C14H14CoN2O8 (P-1) by r²SCAN+rVV10 -> band gap pressure coefficient -10.7 meV/GPa, calculated band-gap deformation potential dE_g/d ln V 0.20 eV, calculated logarithmic volume derivative of the minimum direct bandgap 0.20 eV, d ln M/d ln V -0.02, bulk modulus −V(∂P/∂V) 18.6 GPa
Ag1 Ni8 Y3 (#160) by r2SCAN -> net magnetic moment μ 0.08 μB/atom
Na2 O5 S2 (#14) by r²SCAN + spin-orbit coupling -> magnitude of the valence-band spin splitting 0.00 meV, coefficient α of the SOC-induced valence-band spin splitting 0.00 eV Å, CB spin splitting 0.00 meV, spin-splitting parameter α of the conduction band 0.00 eV Å
Ba2YbInSe5 (Cmc21) by r²SCAN+rVV10 -> Ba 5d contribution to N(EF) in states per eV per Ba atom 0.013, Yb 5d contribution to N(EF) in states per eV per Yb atom 0.014, Yb 4f contribution to N(EF) in states per eV per Yb atom 0.86, In 5s contribution to N(EF) in states per eV per In atom 0.001, In 5p contribution to N(EF) in states per eV per In atom 0.003, Se 4p contribution to N(EF) in states per eV per Se atom 0.12
alpha-zinc pyrophosphate by r2SCAN -> CBM effective mass 0.45 m_e
C2H2CdIN3S (#60) by r²SCAN+rVV10 -> H 1s electron count per atom (filled states) 0.6, mean energy of the filled hydrogen 1s states measured from the valence band edge -8.48 eV, S 3p electron count per atom (filled states) 4.5, mean energy of the filled sulfur 3p states measured from the valence band edge -1.96 eV, I 5p electron count per atom (filled states) 5.6, mean energy of the filled iodine 5p states measured from the valence band edge -1.09 eV
Br6 In1 K2 Np1 (#14) by r²SCAN+U -> V/N 37.3 A^3/atom
Cu1 Pd2 Zn3 (#164) by r2SCAN -> formation energy from the elements -0.41 eV atom⁻¹